Simulation summary

Within PBEsol, GePd$_6$Si$_2$ in P$\bar{6}$, No. 174 (at 3 GPa) is found to have a lattice constant a of 6.531 Å, a lattice parameter c of 3.409 Å, a mass per unit volume of 10.12 g/cm³, an average nearest-neighbor distance ⟨d$_{NN}$⟩ of 2.467 Å, a shortest Ge–neighbor distance in the first coordination shell of 2.432 Å and a maximum first-shell Ge–neighbour separation r$_{max}$ of 2.718 Å.

Al$_2$HfMgO$_6$ in I$\bar{4}$2m, No. 121 was studied in PBEsol, where its formation energy from the elements equals -2.97 eV per atom.